When RbInAs (P2$_1$/c, monoclinic) is calculated with HSE06, the computed bandgap energy is 0.89 eV.

When CsSc2Sb2 (I4/mmm) is calculated with r2SCAN+rVV10 (remark: the magnetic order is undecided), the maximum on-site magnetic moment is 0.32 μB, the saturation magnetic polarisation J$_s$ is 0.00 T, the abs((N_↑ − N_↓)/(N_↑ + N_↓)) at E$_F$ is 0.00 % and the energetic preference for ferromagnetism over the lowest-lying alternative ordering is -1 meV per magnetic atom.

We ran r²SCAN on Hf3TaC4 (Pm-3m) and found that its D$_{calc}$ is 13.14 g/cm3, its E$_{compound}$ − E$_{competing}$ phases is 18 meV per atom and its electronic density of states at the Fermi level N(E$_F$) is 0.17 per eV per atom.

We ran r2SCAN+rVV10 on BaLaSb (P4/nmm) and found that its V/N is 38.3 Å³/atom.

We ran r2SCAN+rVV10, against HSE06's band edges on interstitial H in WAs$_2$S$_2$ (Pc, monoclinic) and found that its donor CTL below the CB minimum is 0.57 eV, its acceptor level above the VBM is 0.67 eV, its depth of the defect's deepest level from the nearer band edge is 0.57 eV and its E$_f$(H_i⁺, E$_F$ = E$_{VBM}$) is 1.04 eV.

When the (110) surface of ScNi$_3$ (Cmcm, orthorhombic) is calculated with r²SCAN, the E$_{surf}$ is 1.99 J/m².

We ran r2SCAN+rVV10 on BaC2S2O6F6 (C2/c) and found that its sliding barrier ΔE$_{slide}$ is 3.43 meV Å⁻² and its sliding energy barrier (higher value if there are two interlayer gaps) is 3.43 meV Å⁻².

When WSeS (tungsten sulfoselenide) (P$\bar{3}$m1, trigonal) is calculated with r2SCAN+rVV10, the E$_f$ is -0.75 eV atom⁻¹.

When KGdF$_4$ (Pnma, orthorhombic) is calculated with r²SCAN, the E$_f$ is -3.98 eV atom⁻¹.

When the (221) surface of Ag2HgSiTeSe3 (Cm) is calculated with r2SCAN+rVV10 (remark: about 0.4 eV more on a face of like energy; a learned potential puts a cut that couldn't be used 0.08 J/m² lower), the semilocal EA is 5.11 eV and the semilocal ionization energy is 5.41 eV.

When the (211) surface of CsCl-type MgTl is calculated with r²SCAN, the work function is 3.73 eV.

When ZrBe$_2$ (P6/mmm, hexagonal) is calculated with the RPA on formation and cohesion (on r2SCAN's orbitals) (remark: from hcp Zr), the formation energy E$_f$ at the RPA level is -0.20 eV atom⁻¹.

When the (102) surface of CuHg2GaS4 (I-4) is calculated with r²SCAN, the E$_{surf}$ is 0.39 J/m².

We ran DD-r2SCANH on KSiB5 (P4mm) and found that its excess of the smallest direct bandgap over the fundamental bandgap at the DD-r2SCANH level is 0.00 eV.

When Pd$_5$Au$_4$Sn (Cmmm, orthorhombic) is calculated with r²SCAN, the V/N is 16.4 Å³/atom.

We ran HSE06 on Ca$_{16}$Si$_3$Sb$_2$Te$_7$ (P1, triclinic) and found that its computed bandgap energy is 1.57 eV.